Calculated properties

Compound & Symmetry & Method & max abs(m) in Ag atomic spheres [Bohr magnetons] & max abs(m) in O atomic spheres [Bohr magnetons] \\
\hline
PdAgAsO6 & P-31c, No. 163 & HSE06 & 0.77 & 0.14 \\